formula, space group, system, theory, remark, result
Ga5AlN6, "P3m1, No. 156", "germanium-on-gallium substitution (site 5 of 5), 1 of 20 replaced", r2SCAN meta-GGA, doubtful, substitution energy 2.66 eV
matlockite-type BaFCl(100) surface, -, 4.4 Å thick film, HSE06@PBE, -, theoretical band gap 6.89 eV